DFT results

Within r2SCAN-L, Al2CoSn in Cmcm (constrained to the CoGaAl2 lattice) is found to have a N(E) within ~0.2 eV of E_F of 0.405 states/eV per atom.

Co4Ta2W3 in P-3m1 (constrained to the Ta2W3Mo4 lattice) was studied in LDA, where its N(E) within ~0.2 eV of E_F equals 1.252 states/eV per atom, its spin polarization near E_F equals -11.77 % and its maximum local spin moment equals 1.379 μB.